Simulation summary

[r2SCAN+rVV10] Cs2Hg2TeS2 [#38]: ΔH_f = -0.73 eV/atom
[r2SCAN+rVV10] CuFe2HfC2O4F12 [#15]: ΔH_f = -2.46 eV/atom
[r2SCAN+D4] PoTe2 [P-3m1]: calculated density = 7.17 g/cc
[DFT-r2SCAN] Ca2MoCu [Pmma]: atomic volume = 27.3 Å³ per atom
[DFT-HSE06] Mn2MoO6 [#60]: calculated band gap = 0.00 eV
[r2SCAN+U] GaV2O4 [I41md]: shear modulus of elasticity = 79 GPa, Young's modulus of elasticity = 211 GPa
[PBEsol+DMFT at 600 K with a fixed double counting] Fe3In [Pm-3m]: magnetic-ion character at the poorer band edge in DMFT, set to 0 if gapless or if a wide band determines the gap = 0.00 %, mean persistent Fe moment (DMFT) = 2.08 μB
[r2SCAN+rVV10] FeAlSb [#156] (remark: the magnetic order is undecided): max. atomic moment = 2.70 μB, magnetic polarization J = 0.47 T, magnitude of the spin polarization at the Fermi level = 6 %, ferromagnetic stabilization energy relative to the lowest competing magnetic order = 0.0 meV per magnetic atom
[DFT-r2SCAN] ScFeC [P42/mmc]: shear modulus of elasticity = 71 GPa, Young's modulus of elasticity = 179 GPa
[DFT-r2SCAN] GaB [#2]: atomic volume = 12.7 Å³ per atom
[r2SCAN+rVV10] Bi2TeSe5 [#2]: calculated band gap = 0.56 eV
[DFT-HSE06] NiTiB6N6F6 [#149]: calculated minimum direct band gap = 1.73 eV
[DFT-r2SCAN] TlBiO4 [Pmc21]: shear modulus of elasticity = 27 GPa, Young's modulus of elasticity = 66 GPa
[DFT-HSE06] Be23Si5N22 [#6]: calculated minimum direct band gap = 4.09 eV
[r2SCAN+DMFT at 600 K with a fixed double counting, paramagnetic] ZrFe2Co2Si2 [#58], double counting: fixed, bands: r2scan, kelvin: 600: paramagnetic DMFT band gap = 0.0 eV, maximum persistent local magnetic moment along one axis in the paramagnetic state (DMFT) = 1.16 μB, maximum DMFT instantaneous local moment √⟨m_z²⟩ = 2.04 μB
[DFT-HSE06] MgRu2O6 [#136]: max. atomic moment = 1.47 μB, magnetic polarization J = 0.00 T, ferromagnetic stabilization energy relative to the lowest competing magnetic order = -223 meV per magnetic atom